First-principles data

According to HSE06 on r2SCAN+rVV10 geometries, an unsupported (011) nanosheet comprising 8 cationic layers of m-ZrO₂ (P21/c) (-3% in-plane biaxial strain, unpassivated) (remark: not checked against measurements; the k-mesh can miss a band edge) has an average bulk-based EA of the two surfaces of 2.74 eV.
At the r2SCAN+rVV10 level, a vacuum-separated HfO₂ (110) slab containing 8 cation planes and constructed from the non-centrosymmetric orthorhombic structure (space group Pca2_1) (c as the polar axis, uptake of 1 HF per surface in a 36 Å² cell) (remark: not checked against measurements; sensitive to the arrangement of H; the k-mesh can miss a band edge) shows an average bulk-based EA of the two surfaces of 2.64 eV.